Simulation summary

When chromium (110) bonded to alumina (01−12) (corundum structure) is calculated with r2SCAN+rVV10 (remark: this method failed a lab check: a work of adhesion's change between two substrates), the interfacial work of separation is 1.85 J/m2, the min(W_sep, 2γ_metal) is 1.85 J/m2 and the contact angle (CA) is 114 degrees. When Cr on Al2O3 is measured, the work of adhesion is 2.02 J/m² (single crystal, (0001) face, liquid metal).

We ran r2SCAN+rVV10 on tungsten trioxide (001) deposited on GeAsSe (001) and found that its interfacial work of separation is 0.225 J/m2, its shortest interatomic distance across the interface is 2.99 Å and its potential step due to the interface dipole is 0.656 eV.